DFT results

C (carbon) in Fd-3m, no. 227, Fe_{i}, charge state +2 / DFT-PBEsol (remark: from a small supercell, whose images affect the defect strongly) / distance from Fe to C (the 8th to 10th nearest C) 1.95 Å / stretching force constant between Fe and C (the 8th to 10th nearest C) 12.4 eV/Å²
initially bare tetragonal SrTiO3(001), SrO-ended, after adsorbing 0.8 HCl per nm², 1.21 nm² cell / r²SCAN+rVV10 / shift of the vacuum level from the unmodified surface (against the potential deep in the slab) 1.10 eV